According to HSE12s, La2Ru3CoIn4 (P-4m2) has an atomic volume of 22.0 Å³ per atom.
According to PBEsol, InGa2AlP2N2 (P2) (uniaxial strain ε = -1% along [010]) has an atomic volume of 16.2 Å³ per atom.
At the SevenNet-0 (machine-learned potential) level, TaV3Ir2Co4 (Cmmm) shows an atomic volume of 12.9 Å³ per atom.
At the r²SCAN level, La4AsS7 (P-4m2) shows an atomic volume of 23.0 Å³ per atom.